crystal  space group  system  observed  functional  remark  electron effective mass [mₑ]
B1 NaBr  -  -  -  PBE  -  0.32
tetragonal perovskite BaTiO3  -  uniaxial strain ε = +0.5% along [100]  BaTiO3 (P4mm): electron mass = 6.5 m_e (n-type)  GLLB-SC  -  0.82
As1 Cl1 Ga2  Pmn21  (001) in-plane biaxial strain of -1%  -  PBEsol  doubtful  0.46
Ga1 Lu3 O6  R3  -  -  LDA  -  0.36